Calculated properties

In₅Ga₃Se₈ in P3m1, +2.4% shear deformation between [0001] and [1-100] by rev-vdW-DF2 → computed direct band gap 0.150 eV
SnGeSi₆O₁₆ in C2, -2% (010) biaxial strain by PBE → computed direct band gap 3.976 eV